Calculated properties

Within HSE06 on r2SCAN+rVV10 geometries, wz-AlN with a cation-site B concentration of 25% (stress-free, single Al$_{36}$B$_{12}$N$_{48}$ special quasirandom structure, collective polarization reversal through the hexagonal-BN-like intermediate) is found to have a calculated energy gap (at the transition state) of 4.36 eV.
Within HSE06 on r2SCAN+rVV10 geometries, monoclinic (P21/c) HfO2 with La on 12.5% of the cation sites and F on 6.25% of the anion sites (stress-free, one quasi-random Hf28La4O60F4 cell) (remark: not checked against measurements) is found to have a calculated energy gap (counting any defect levels) of 5.94 eV.
Within HSE06, wurtzite GaN with Dy on 8.33% of the cation sites (stress-free, one quasi-random Ga44Dy4N48 cell) (remark: this method missed its lab check; 4f levels left out) is found to have a calculated energy gap (counting any defect levels) of 3.15 eV.
Within HSE06 on r2SCAN+rVV10 geometries, Ce-doped tetragonal HfO$_2$ (P42/nmc) with 6.25% of the cation sites substituted (coherent with the (111) plane of the polar phase at +1% biaxial strain, in its own most stable orientation, one SQS supercell (Hf$_{30}$Ce$_2$O$_{64}$)) (remark: not checked against measurements; the tetragonal cell is distorted, and is tetragonal only on average; the atoms moved further after the cell was relaxed, which leaves some stress) is found to have a calculated energy gap (counting any defect levels) of 4.07 eV.
Ge-alloyed polar Pca2₁ Hf$_{0.5}$Zr$_{0.5}$O$_2$ with Ge on 6.25% of cation sites (no applied stress, Hf$_{15}$Zr$_{15}$Ge$_2$O$_{64}$ quasirandom supercell (one configuration), homogeneous reversal via polar-spacer layer interchange) was studied in HSE06 on r2SCAN+rVV10 geometries (remark: another path to the same state is lower), where its calculated energy gap (at the transition state) equals 5.84 eV.
Within LDA, Sr-doped antipolar orthorhombic Pbca HfO$_2$ with 6.25% Sr on the cation sites and 3.12% charge-compensating O vacancies on the O sites (fully relaxed, single Hf$_{30}$Sr$_2$O$_{62}$ SQS) (remark: not checked against measurements) is found to have a calculated energy gap (counting any defect levels) of 4.04 eV.
the rutile phase of TiO$_2$ ((110) thin film, -0.5% in-plane biaxial strain, Imma symmetry) was studied in DD-PBE0 on r2SCAN+rVV10 geometries (remark: not checked against measurements; its symmetry isn't settled), where its calculated energy gap equals 3.02 eV.
gadolinium-doped ZrO$_2$, monoclinic P21/c polymorph, 6.25% cation-site substitution, 1.56% of O sites vacant as compensation (coherent with the (001) plane of the polar phase at +3% biaxial strain, in its own most stable orientation, one SQS supercell (Zr$_{30}$Gd$_2$O$_{63}$)) was studied in HSE06 on r2SCAN+rVV10 geometries (remark: not checked against measurements; 4f levels left out), where its calculated energy gap (counting any defect levels) equals 5.19 eV.
rutile TiO$_2$ with 1 Ti replaced by Al and 1 by Sb in a supercell of 16 formula units (lowest arrangement found, stress-free, space group Fmm2) was studied in HSE06 on r2SCAN+rVV10 geometries (remark: not checked against measurements), where its calculated energy gap equals 3.35 eV.
Within HSE06 on r2SCAN+rVV10 geometries, a bilayer of α-In2Se3 (fourfold side up) on α-In2Se3 (fourfold side down) in AbBcA BaCcB stacking (under a vertical pressure of 2 GPa, sites lettered from the bottom, anions in capitals) (remark: not checked against measurements; a layer's own planes slip at some shifts, so it may keep its form only by symmetry) is found to have a calculated energy gap of 1.23 eV.
Within HSE06 on r2SCAN+rVV10 geometries, a (001)-oriented SrTiO$_3$/BaZrO$_3$ perovskite superlattice (cation planes per layer: 3/1, stress: zero, SG Pc) (remark: not checked against measurements) is found to have a calculated energy gap of 3.86 eV.
Within HSE06, wz-Al$_{0.83}$Sc$_{0.17}$N with a cation-site Gd concentration of 2.08% (fully relaxed, single Al$_{39}$Sc$_8$GdN$_{48}$ SQS) (remark: this method missed its lab check; 4f levels left out) is found to have a calculated energy gap (counting any defect levels) of 5.06 eV.